Calculated properties

orthorhombic Cs2AuCl (space group Cmcm), (001) in-plane biaxial strain of +2.4% by PET-OMat-S+D3(BJ) (machine-learned potential) -> atomic volume 42.4 A^3/atom
triclinic Cu2TeI2Br4 (space group P-1) by r2SCAN+rVV10 -> enthalpy of mixing ΔH_mix from the R-3 end members Cu2TeBr6 and Cu2TeI6 4.889 meV/atom
monoclinic YSc3O8 (space group Cm), (010) in-plane biaxial strain of +1.6% by HSE -> computed bandgap 5.22 eV
BaV2PdO8 (space group P-3), -1% biaxial strain in the (11-20) plane by HSE -> computed bandgap 3.32 eV
KAgZrF6 (space group P312) by BLYP -> formation energy per atom -3.22 eV per atom
cubic KSrP (space group F-43m) by MS2 (remark: doubtful) -> reciprocal of the direction-averaged inverse hole effective mass 1.492 mₑ
monoclinic Li2Tl2STe3 (space group C2), (001) in-plane biaxial strain of -0.5% by evGW@r2SCAN -> computed minimum direct energy gap 1.667 eV
orthorhombic Ga2AlSb2As (space group Imm2) by DD-RSH-CAM -> computed bandgap 1.20 eV